Relaxed structures from a DFT study of these cases:
- an O vacancy with added 2 H near the interface of SiO2 on the polar faces of Al0.25Ga0.75N
- an O vacancy near the interface of SiO2 on the polar faces of Al0.25Ga0.75N

They can include metastable forms and reference structures, such as a clean host or a free molecule. Learned potentials proposed many of the starting structures, and made any amorphous part.

A periodic cell (Al20Ga59H8N75O72Si33, charge +2), relaxed in r2SCAN:
267
Lattice="11.4786 0 0 -0.4415 11.4701 0 0.8757 -0.6175 24.9292" pbc="T T T"
N 2.295 8.829 0.442
N 8.491 7.166 0.493
N 4.624 11.056 0.582
N 9.403 4.144 0.691
N 3.295 5.709 0.718
N 0.159 6.435 0.709
N 5.419 7.926 0.68
N 6.24 4.884 0.751
N 7.783 10.318 0.849
N 1.876 0.404 0.872
N 10.372 1.123 0.938
N 7.226 1.895 0.876
N 1.033 3.383 0.855
N 10.752 9.555 0.85
N 4.134 2.688 0.955
Ga 8.03 5.395 1.248
Ga 10.291 7.702 1.224
Ga 4.092 9.292 1.2
Ga 6.79 0.075 1.346
Ga 3.744 0.839 1.295
Ga 11.154 4.688 1.336
Ga 1.921 7.023 1.257
Ga 7.216 8.507 1.297
Al 1.051 10.054 1.277
Ga 9.014 2.382 1.409
Ga 2.787 3.966 1.419
Al 5.019 6.167 1.368
Al 9.485 10.846 1.439
Al 0.592 1.645 1.461
Ga 5.91 3.161 1.499
N 8.04 5.437 3.247
N 10.279 7.713 3.215
N 4.11 9.218 3.217
N 1.105 9.973 3.205
N 6.779 0.08 3.31
N 3.73 0.846 3.282
N 0.627 1.633 3.332
N 11.173 4.678 3.291
N 5.01 6.21 3.276
N 1.978 7.002 3.256
N 7.163 8.476 3.257
N 9.449 10.787 3.321
N 8.979 2.395 3.365
N 5.912 3.195 3.42
N 2.812 3.986 3.362
Ga 1.957 0.318 3.864
Ga 10.327 1.115 3.932
Ga 4.123 2.641 3.936
Ga 1.038 3.427 3.937
Ga 9.396 4.201 3.921
Al 6.322 4.968 3.91
Al 3.268 5.737 3.897
Ga 0.171 6.472 3.857
Ga 8.518 7.212 3.874
Al 5.426 7.979 3.851
Al 2.389 8.749 3.87
Ga 10.787 9.491 3.854
Ga 7.665 10.262 3.905
Ga 4.573 11.01 3.901
Ga 7.213 1.865 3.964
N 1.952 0.331 5.824
N 6.33 4.964 5.817
N 3.242 5.741 5.811
N 0.196 6.438 5.847
N 8.53 7.233 5.839
N 5.421 8.015 5.776
N 2.417 8.725 5.811
N 10.782 9.502 5.82
N 10.325 1.103 5.892
N 7.199 1.831 5.92
N 4.119 2.634 5.891
N 1.006 3.432 5.88
N 9.449 4.202 5.889
N 7.632 10.297 5.885
N 4.603 10.997 5.882
Ga 2.791 3.946 6.447
Al 11.199 4.686 6.437
Al 1.938 6.968 6.405
Ga 10.311 7.721 6.428
Al 4.153 9.246 6.438
Ga 1.074 10.02 6.427
Ga 9.438 10.764 6.437
Al 6.764 0.073 6.458
Ga 3.712 0.826 6.475
Ga 0.638 1.613 6.45
Ga 8.984 2.392 6.454
Ga 5.895 3.182 6.47
Ga 8.081 5.457 6.497
Ga 5.015 6.237 6.487
Ga 7.182 8.485 6.47
N 11.208 4.652 8.336
N 1.946 6.942 8.319
N 6.757 0.089 8.37
N 0.675 1.564 8.418
N 8.98 2.379 8.424
N 5.865 3.219 8.446
N 2.821 3.9 8.4
N 10.285 7.74 8.39
N 4.201 9.222 8.37
N 1.093 10.08 8.406
N 9.45 10.753 8.422
N 3.69 0.864 8.459
N 8.039 5.439 8.469
N 5.072 6.23 8.5
N 7.143 8.454 8.453
Ga 10.353 1.103 8.905
Al 4.122 2.659 8.948
Ga 0.14 6.451 8.919
Ga 2.403 8.741 8.887
Ga 7.63 10.253 8.949
Al 1.973 0.347 9.044
Ga 7.17 1.884 8.97
Ga 1.054 3.377 9.038
Ga 9.437 4.201 8.968
Ga 3.291 5.666 9.023
Ga 10.825 9.487 9.003
Ga 4.575 11.02 9.04
Al 6.326 4.94 9.129
Ga 8.526 7.229 9.095
Al 5.435 7.986 9.139
N 4.097 2.701 10.798
N 2.387 8.666 10.822
N 10.314 1.127 10.899
N 9.46 4.117 10.917
N 0.171 6.479 10.853
N 7.673 10.262 10.89
N 1.991 0.364 11.016
N 7.242 1.888 10.962
N 1.004 3.279 11.002
N 3.223 5.7 11.026
N 10.863 9.54 11.027
N 6.33 4.914 11.107
N 8.553 7.227 11.056
N 4.579 11.002 11.091
Al 8.995 2.378 11.179
Al 1.899 6.937 11.158
N 5.367 8.063 11.15
Ga 9.453 10.776 11.198
Ga 3.812 0.972 11.502
Ga 11.239 4.674 11.508
Ga 6.836 0.097 11.594
Al 0.577 1.517 11.595
Ga 5.82 3.078 11.593
Al 3.952 9.294 11.648
Ga 1.208 10.01 11.567
Ga 2.765 3.878 11.669
Ga 8.161 5.401 11.675
Ga 10.353 7.715 11.731
Ga 7.233 8.516 11.683
Ga 4.987 6.205 11.814
O 5.163 1.946 13.053
O 2.585 9.694 13.08
O 11.685 0.889 13.22
H 2.818 3.766 13.188
O 11.412 5.149 13.244
H 10.544 7.87 13.249
O 7.463 0.1 13.309
O 8.718 5.161 13.377
O 7.569 8.926 13.464
H 9.325 1.729 13.648
O 5.038 6.121 13.645
Si 10.454 0.978 14.236
Si 10.113 5.172 14.183
Si 7.5 10.336 14.192
O 9.254 10.853 14.453
Si 5.249 2.307 14.656
O 3.36 7.788 14.698
Si 2.935 9.331 14.675
O 6.419 3.452 14.766
O 4.233 10.271 14.835
Si 4.208 6.428 14.997
H 9.839 10.254 14.98
O 3.769 2.754 15.132
O 10.195 3.816 15.078
O 3.07 5.291 15.25
O 10.143 6.441 15.215
O 5.699 1.075 15.592
O 6.726 10.351 15.595
O 10.899 1.431 15.698
O 1.219 3.375 15.728
Si 2.777 3.818 15.848
O 1.792 9.584 15.787
O 7.778 5.586 15.883
Si 5.238 10.966 15.894
Si 11.169 3.018 16.084
Si 7.133 4.089 16.087
Si 8.975 6.628 16.308
O 5.101 6.623 16.369
O 8.654 8.237 16.482
O 10.838 9.681 16.573
O 8.168 3.025 16.732
O 5.942 4.292 17.163
Si 0.9 9.429 17.152
O 3.086 3.811 17.407
Si 9.428 9.369 17.371
O 4.703 10.607 17.354
O 10.635 3.207 17.6
O 8.545 10.711 17.58
Si 5.603 5.786 17.705
O 9.477 6.173 17.773
O 1.006 7.972 17.884
Si 9.079 2.995 18.089
O 1.32 10.586 18.219
O 6.939 6.303 18.508
O 8.941 1.57 18.813
Si 3.135 4.647 18.774
O 4.407 5.66 18.771
O 9.891 8.929 18.845
Si 5.301 -0.396 18.909
Si 8.432 0.046 18.913
O 1.818 5.582 18.899
O 6.849 0.003 19.046
Si 8.433 5.783 18.961
O 4.438 0.959 19.123
O 8.553 4.164 19.088
Si 1.362 7.097 19.245
Si 1.619 -0.341 19.77
O 4.423 9.791 19.806
O 3.316 3.476 19.857
O 2.606 7.843 19.948
O 2.054 1.2 19.983
Si 3.53 1.895 20.114
Si 9.912 9.861 20.198
O 8.575 10.755 20.218
O 11.119 10.923 20.197
O 8.915 6.503 20.31
O 11.577 6.918 20.264
Si 3.238 9.128 20.703
O 2.08 10.258 20.784
Si 10.198 7.139 21.077
O 10.022 8.734 21.325
O 4.304 1.907 21.525
O 5.794 -0.238 22.065
O 3.618 8.663 22.215
Si 5.239 1.166 22.597
O 10.122 6.469 22.577
O 6.136 8.638 23.148
O 5.357 4.19 23.225
O 1.55 7.303 23.236
O 11.483 4.264 23.285
O 2.754 4.692 23.341
O 6.439 1.937 23.377
O 10.191 1.904 23.389
O 8.786 4.109 23.388
O 7.398 6.25 23.389
O 1.55 0.875 23.502
O 4.672 6.61 23.535
Si 2.694 8.372 23.54
Ga 6.021 10.379 23.505
O 8.209 -0.567 23.565
O 8.728 8.321 23.578
O 10.343 10.339 23.622
O 4.136 0.633 23.742
Ga 7.022 3.717 23.724
Ga 1.191 5.562 23.677
Si 8.956 6.734 23.681
O 2 9.855 23.673
Si 10.211 3.451 23.798
Si 4.205 5.072 23.84
Si 6.147 7.235 23.826
Ga 11.283 0.585 23.881
Si 2.716 -0.064 24.038
Si 8.868 9.85 24.003
H 8.068 1.252 24.778
H 1.936 2.75 24.758
H 11.571 9.035 24.758
H 5.112 2.118 24.871

A periodic cell (Al20Ga59H8N75O72Si33, charge +2), relaxed in r2SCAN:
267
Lattice="11.4786 0 0 -0.4415 11.4701 0 0.8757 -0.6175 24.9292" pbc="T T T"
N 8.492 7.167 0.503
N 2.296 8.833 0.455
N 4.622 11.059 0.59
N 9.403 4.149 0.696
N 3.293 5.71 0.731
N 0.16 6.44 0.717
N 5.419 7.928 0.695
N 6.239 4.886 0.758
N 1.88 0.411 0.868
N 10.373 1.127 0.942
N 7.225 1.898 0.878
N 1.032 3.388 0.86
N 10.754 9.559 0.854
N 7.783 10.32 0.854
N 4.132 2.689 0.96
Ga 10.291 7.708 1.234
Ga 4.092 9.296 1.216
Ga 3.743 0.842 1.309
Ga 11.153 4.693 1.345
Ga 8.03 5.397 1.259
Ga 1.92 7.027 1.27
Ga 7.217 8.511 1.309
Al 1.051 10.062 1.285
Ga 6.79 0.079 1.352
Ga 9.013 2.386 1.413
Ga 2.785 3.968 1.431
Al 5.018 6.168 1.38
Al 9.484 10.85 1.443
Al 0.593 1.65 1.463
Ga 5.909 3.162 1.506
N 10.277 7.72 3.222
N 4.107 9.225 3.229
N 1.103 9.983 3.21
N 6.777 0.086 3.314
N 3.726 0.851 3.292
N 0.627 1.641 3.334
N 11.171 4.686 3.3
N 8.038 5.444 3.255
N 5.008 6.216 3.286
N 1.975 7.011 3.266
N 7.162 8.482 3.266
N 9.447 10.794 3.323
N 8.977 2.401 3.365
N 5.911 3.201 3.425
N 2.809 3.993 3.372
Ga 1.952 0.326 3.877
Ga 10.326 1.121 3.933
Ga 4.122 2.648 3.942
Ga 1.033 3.432 3.947
Ga 9.393 4.206 3.927
Al 6.321 4.974 3.918
Al 3.264 5.747 3.905
Ga 0.168 6.481 3.869
Ga 8.517 7.219 3.887
Al 5.425 7.987 3.861
Al 2.384 8.759 3.88
Ga 10.785 9.5 3.862
Ga 7.664 10.271 3.913
Ga 4.573 11.018 3.912
Ga 7.213 1.87 3.97
N 1.942 0.34 5.837
N 6.328 4.973 5.825
N 3.236 5.756 5.818
N 5.418 8.026 5.783
N 2.408 8.738 5.821
N 10.779 9.514 5.824
N 10.322 1.112 5.886
N 7.199 1.84 5.923
N 4.118 2.644 5.895
N 0.999 3.441 5.892
N 9.445 4.209 5.891
N 0.191 6.451 5.858
N 8.528 7.243 5.852
N 7.629 10.308 5.887
N 4.6 11.008 5.893
Ga 2.789 3.958 6.444
Al 11.189 4.699 6.443
Al 1.932 6.982 6.416
Ga 10.308 7.74 6.444
Al 4.146 9.255 6.443
Ga 1.063 10.029 6.447
Ga 9.436 10.779 6.445
Al 6.766 0.084 6.472
Ga 3.704 0.838 6.476
Ga 0.622 1.621 6.467
Ga 8.987 2.396 6.461
Ga 5.898 3.188 6.475
Ga 8.082 5.464 6.505
Ga 5.013 6.248 6.491
Ga 7.179 8.502 6.481
N 11.191 4.674 8.341
N 1.939 6.959 8.335
N 6.76 0.105 8.382
N 0.653 1.577 8.439
N 8.987 2.38 8.419
N 5.866 3.226 8.448
N 2.821 3.918 8.393
N 10.282 7.768 8.406
N 4.187 9.231 8.371
N 1.075 10.092 8.433
N 9.447 10.77 8.412
N 3.674 0.881 8.455
N 8.043 5.444 8.476
N 5.067 6.244 8.505
N 7.139 8.477 8.462
Al 4.12 2.674 8.937
Ga 0.127 6.47 8.928
Ga 2.393 8.758 8.905
Al 1.959 0.364 9.045
Ga 10.33 1.096 8.966
Ga 7.189 1.904 8.986
Ga 1.046 3.403 9.009
Ga 9.429 4.186 8.991
Ga 3.285 5.68 9.021
Ga 7.652 10.275 8.975
Ga 4.564 11.035 9.018
Al 6.326 4.95 9.121
Ga 8.521 7.243 9.09
Al 5.429 8.005 9.138
Ga 10.793 9.523 9.051
N 4.09 2.72 10.789
N 9.455 4.11 10.943
N 0.162 6.498 10.865
N 2.378 8.684 10.854
N 7.682 10.288 10.905
N 1.971 0.391 11.032
N 10.311 1.117 10.954
N 7.25 1.912 10.975
N 1.006 3.332 10.961
N 3.215 5.712 11.035
N 8.544 7.243 11.045
N 4.545 11.019 11.037
N 6.329 4.925 11.094
N 5.353 8.077 11.149
N 10.84 9.567 11.078
Al 1.891 6.952 11.17
Al 9.001 2.376 11.342
Ga 6.794 0.103 11.524
Ga 3.8 0.986 11.485
Al 0.58 1.594 11.547
Ga 11.232 4.697 11.498
Ga 9.426 10.784 11.458
Ga 5.816 3.092 11.579
Ga 2.76 3.892 11.644
Ga 1.195 10.03 11.56
Ga 8.158 5.421 11.651
Ga 10.337 7.734 11.739
Ga 7.221 8.534 11.669
Al 3.953 9.327 11.662
Ga 4.99 6.215 11.783
O 5.097 1.988 13.048
O 2.681 9.772 13.11
H 2.744 3.698 13.173
O 7.108 0.068 13.294
O 11.747 1.333 13.281
O 11.437 5.118 13.261
H 10.523 7.819 13.26
H 9.313 2.033 13.362
O 8.727 5.239 13.364
O 7.562 8.96 13.428
O 5.035 6.011 13.613
O 9.179 11.057 13.747
Si 10.325 1.063 13.996
Si 7.546 10.433 14.043
Si 10.118 5.251 14.16
Si 5.291 2.247 14.647
H 1.171 2.622 14.595
O 3.309 7.703 14.558
Si 3.033 9.288 14.671
O 6.482 3.375 14.755
Si 4.197 6.393 14.928
O 4.439 10.044 14.882
O 10.168 3.903 15.091
O 3.822 2.719 15.211
O 3.047 5.246 15.231
O 10.158 6.48 15.226
O 1.184 3.078 15.472
O 5.66 0.996 15.577
O 10.568 1.414 15.558
O 6.959 10.47 15.554
Si 2.802 3.782 15.812
O 1.938 9.531 15.832
O 7.776 5.604 15.87
Si 5.407 10.888 15.871
Si 10.955 2.921 16.038
Si 7.147 4.098 16.059
O 5.086 6.63 16.292
Si 8.976 6.664 16.308
O 8.696 8.264 16.507
O 10.969 9.657 16.64
O 8.183 3.07 16.766
O 5.892 4.284 17.072
Si 1.01 9.377 17.181
O 4.912 10.519 17.348
O 2.663 3.81 17.377
Si 9.523 9.397 17.355
O 10.65 3.14 17.588
Si 5.571 5.78 17.626
O 8.66 10.754 17.607
O 9.446 6.154 17.768
O 1.092 7.912 17.917
Si 9.069 3.005 18.136
O 1.474 10.524 18.245
O 6.887 6.254 18.488
O 4.302 5.632 18.596
Si 3.058 4.607 18.743
Si 8.508 0.039 18.943
O 8.941 1.592 18.854
O 9.908 8.918 18.853
Si 4.963 10.985 18.907
Si 8.403 5.798 18.962
O 6.932 -0.051 19.118
O 4.506 0.857 19.09
O 8.574 4.181 19.128
O 1.787 5.535 19.07
Si 1.372 7.083 19.319
O 3.461 3.403 19.71
Si 1.721 -0.371 19.771
O 4.499 9.702 19.797
O 2.12 1.188 19.936
O 2.608 7.834 20.028
Si 3.618 1.832 20.057
Si 9.978 9.849 20.198
O 11.227 10.862 20.187
O 8.872 6.542 20.3
O 11.549 6.926 20.282
O 8.685 10.799 20.255
Si 3.304 9.113 20.739
O 2.206 10.299 20.819
Si 10.167 7.146 21.086
O 10.028 8.738 21.345
O 4.367 1.898 21.476
O 5.791 -0.26 22.076
O 3.661 8.656 22.256
Si 5.256 1.158 22.591
O 10.094 6.453 22.571
O 5.35 4.173 23.241
O 1.562 7.307 23.242
O 6.155 8.631 23.161
O 11.481 4.277 23.291
O 2.756 4.692 23.347
O 6.455 1.929 23.369
O 10.198 1.911 23.389
O 8.784 4.107 23.394
O 7.395 6.244 23.405
O 1.547 0.875 23.498
O 4.679 6.601 23.547
Ga 6.023 10.371 23.522
O 8.209 -0.569 23.57
O 8.736 8.318 23.586
Si 2.704 8.374 23.559
O 10.344 10.342 23.629
O 4.128 0.66 23.724
Ga 7.022 3.711 23.734
Ga 1.196 5.567 23.689
Si 8.951 6.73 23.694
O 2.012 9.86 23.672
Si 10.212 3.456 23.805
Si 6.149 7.232 23.844
Ga 11.282 0.588 23.887
Si 4.206 5.066 23.855
Si 2.72 -0.057 24.033
Si 8.869 9.85 24.007
H 8.065 1.254 24.781
H 1.937 2.76 24.763
H 11.572 9.038 24.762
H 5.1 2.117 24.875

A periodic cell (Al20Ga59H8N75O72Si33), relaxed in r2SCAN:
267
Lattice="11.4786 0 0 -0.4415 11.4701 0 0.8757 -0.6175 24.9292" pbc="T T T"
N 2.259 8.854 0.427
N 8.455 7.195 0.496
N 4.583 11.069 0.566
N 9.359 4.169 0.666
N 6.203 4.906 0.729
N 3.256 5.73 0.697
N 0.116 6.459 0.677
N 5.388 7.941 0.665
N 0.991 3.408 0.829
N 10.712 9.575 0.824
N 7.741 10.333 0.819
N 1.829 0.423 0.851
N 10.331 1.149 0.914
N 7.179 1.915 0.852
N 4.088 2.713 0.941
Ga 7.989 5.418 1.241
Ga 1.878 7.043 1.239
Ga 10.253 7.725 1.217
Ga 4.054 9.306 1.194
Ga 6.749 0.095 1.329
Ga 3.699 0.86 1.28
Ga 11.11 4.713 1.316
Ga 7.175 8.529 1.296
Al 1.007 10.076 1.265
Al 0.55 1.671 1.442
Ga 8.966 2.406 1.386
Ga 2.741 3.991 1.409
Al 4.978 6.186 1.357
Al 9.441 10.869 1.41
Ga 5.866 3.182 1.484
N 7.983 5.461 3.226
N 1.924 7.027 3.227
N 10.226 7.734 3.192
N 7.106 8.5 3.241
N 4.057 9.239 3.196
N 1.05 9.999 3.18
N 6.721 0.105 3.281
N 3.675 0.87 3.26
N 0.576 1.664 3.305
N 8.92 2.423 3.33
N 2.758 4.014 3.343
N 11.119 4.706 3.264
N 4.957 6.232 3.259
N 9.391 10.813 3.284
N 5.857 3.221 3.397
Al 5.37 8.002 3.847
Ga 10.727 9.517 3.834
Ga 1.9 0.345 3.854
Ga 10.27 1.142 3.902
Ga 7.156 1.89 3.95
Ga 4.068 2.667 3.927
Ga 0.981 3.456 3.929
Ga 9.342 4.226 3.905
Al 6.266 4.99 3.905
Al 3.211 5.765 3.889
Ga 0.118 6.497 3.85
Ga 8.463 7.235 3.867
Al 2.331 8.773 3.854
Ga 7.607 10.291 3.889
Ga 4.517 11.034 3.893
N 1.878 0.359 5.801
N 10.254 1.136 5.837
N 6.265 4.987 5.802
N 3.175 5.774 5.792
N 0.135 6.468 5.823
N 8.46 7.255 5.816
N 5.35 8.04 5.759
N 2.346 8.752 5.774
N 10.706 9.528 5.778
N 7.555 10.327 5.845
N 7.131 1.858 5.89
N 4.054 2.663 5.871
N 0.941 3.468 5.863
N 9.385 4.233 5.856
N 4.532 11.022 5.864
Ga 0.553 1.644 6.436
Ga 8.92 2.419 6.437
Ga 2.729 3.981 6.443
Al 11.127 4.721 6.433
Al 1.873 7.006 6.406
Ga 10.241 7.751 6.417
Al 4.072 9.266 6.433
Ga 0.995 10.038 6.411
Ga 9.363 10.802 6.406
Al 6.696 0.103 6.453
Ga 3.638 0.856 6.466
Ga 5.833 3.205 6.476
Ga 8.018 5.478 6.498
Ga 4.949 6.259 6.489
Ga 7.115 8.519 6.46
N 11.121 4.696 8.32
N 1.875 6.992 8.307
N 4.102 9.236 8.348
N 9.351 10.8 8.341
N 6.677 0.125 8.35
N 3.597 0.895 8.435
N 0.568 1.606 8.382
N 8.908 2.411 8.37
N 5.795 3.243 8.439
N 2.761 3.944 8.385
N 10.202 7.767 8.353
N 7.072 8.491 8.421
N 0.98 10.099 8.355
N 7.969 5.451 8.456
N 4.997 6.249 8.482
Ga 10.24 1.119 8.928
Al 4.052 2.693 8.947
Ga 0.071 6.5 8.92
Ga 2.292 8.799 8.948
Al 1.85 0.359 8.986
Ga 7.127 1.919 8.989
Ga 0.979 3.423 8.996
Ga 9.361 4.199 8.998
Ga 3.205 5.721 9.044
Ga 10.689 9.539 8.993
Ga 7.572 10.296 8.953
Ga 4.492 11.029 9.008
Al 6.256 4.966 9.139
Ga 8.449 7.251 9.075
Al 5.363 8.011 9.117
N 4.029 2.706 10.806
N 11.578 6.533 10.838
N 1.835 0.388 10.894
N 10.22 1.14 10.878
N 7.194 1.924 10.949
N 0.948 3.359 10.933
N 9.389 4.121 10.943
N 2.25 8.77 10.872
N 10.66 9.565 10.923
N 7.573 10.317 10.87
N 3.138 5.761 11.042
N 8.459 7.241 11.017
N 4.449 11.001 11.025
N 6.263 4.943 11.109
N 5.315 8.06 11.07
Al 1.813 7.026 11.239
Ga 3.624 0.929 11.289
Al 8.941 2.382 11.391
Ga 9.329 10.812 11.409
Ga 6.687 0.131 11.523
Al 0.504 1.603 11.471
Ga 11.177 4.728 11.484
Ga 5.766 3.105 11.611
Ga 7.15 8.552 11.637
Ga 2.695 3.914 11.667
Ga 8.107 5.436 11.691
Ga 10.247 7.779 11.688
Al 3.912 9.243 11.678
Ga 0.94 10.061 11.678
Ga 4.925 6.249 11.818
O 11.685 1.255 13.143
O 5.287 2.159 13.13
H 2.749 3.777 13.185
O 11.435 5.194 13.217
H 10.42 7.874 13.206
H 0.827 10.088 13.205
O 7.034 0.055 13.278
H 9.302 2.05 13.323
O 3.232 9.048 13.272
O 8.741 5.273 13.39
O 7.522 8.979 13.389
O 4.994 6.224 13.653
O 9.122 11.091 13.715
Si 10.351 1.067 13.979
Si 7.516 10.452 14.014
Si 10.15 5.245 14.177
Si 5.377 2.384 14.725
O 6.513 3.55 14.933
Si 3.268 9.183 14.883
O 10.248 3.893 15.078
Si 4.372 6.333 15.14
O 4.324 10.385 15.059
O 3.871 2.743 15.203
O 10.234 6.484 15.241
O 3.134 5.262 15.265
O 10.687 1.438 15.503
O 3.755 7.78 15.465
O 6.976 10.49 15.54
O 1.28 3.251 15.639
O 5.87 1.17 15.67
Si 2.811 3.779 15.833
O 1.917 9.485 15.771
Si 5.484 11.054 15.94
Si 11.201 2.95 15.964
O 7.993 5.471 16.076
Si 7.32 3.986 16.262
O 5.423 6.204 16.392
Si 9.128 6.613 16.402
O 8.743 8.198 16.577
O 10.971 9.666 16.696
O 8.369 2.87 16.785
Si 1.045 9.389 17.14
O 3.077 3.815 17.407
Si 9.538 9.355 17.41
O 10.831 3.082 17.541
O 6.245 4.062 17.483
O 5.128 10.657 17.453
O 8.625 10.673 17.704
Si 5.828 5.587 17.843
O 9.692 6.188 17.861
O 1.126 7.958 17.952
Si 9.309 2.898 18.119
O 1.543 10.551 18.189
O 7.126 6.195 18.65
Si 3.234 4.63 18.772
O 4.546 5.589 18.813
O 9.192 1.521 18.934
O 9.945 8.858 18.903
Si 5.526 -0.377 19.004
Si 8.601 0.027 19.05
O 1.955 5.591 18.963
Si 8.656 5.72 19.023
O 8.835 4.105 19.104
O 4.576 0.932 19.174
O 7.03 0.093 19.32
Si 1.502 7.102 19.299
Si 1.771 -0.361 19.708
O 3.425 3.453 19.843
O 4.598 9.778 19.847
O 2.14 1.2 19.907
O 2.744 7.862 19.999
Si 3.615 1.876 20.093
O 11.281 10.85 20.136
Si 10.067 9.802 20.223
O 8.756 10.722 20.347
O 9.1 6.423 20.399
O 11.748 6.878 20.358
Si 3.377 9.16 20.725
O 2.248 10.316 20.776
Si 10.361 7.111 21.146
O 10.219 8.706 21.38
O 4.299 1.914 21.551
O 5.768 -0.235 22.083
O 3.668 8.714 22.27
Si 5.226 1.17 22.614
O 10.214 6.483 22.674
O 6.167 8.642 23.133
O 5.328 4.19 23.215
O 1.558 7.319 23.204
O 11.485 4.236 23.274
O 2.73 4.724 23.316
O 6.426 1.945 23.389
O 10.149 1.916 23.368
O 8.762 4.118 23.351
O 7.411 6.269 23.382
O 8.175 -0.547 23.549
O 1.522 0.9 23.477
O 4.679 6.614 23.511
O 8.74 8.345 23.53
Si 2.677 8.404 23.535
Ga 5.992 10.373 23.512
Ga 1.156 5.583 23.65
O 1.953 9.876 23.647
O 10.313 10.37 23.61
O 4.11 0.641 23.749
Ga 7 3.733 23.713
Si 8.966 6.765 23.684
Si 10.182 3.463 23.776
Si 4.182 5.088 23.821
Si 6.147 7.241 23.814
Ga 11.255 0.612 23.861
Si 2.679 -0.046 24.019
Si 8.838 9.872 23.976
H 1.895 2.779 24.733
H 11.534 9.05 24.732
H 8.013 1.272 24.755
H 5.062 2.149 24.858
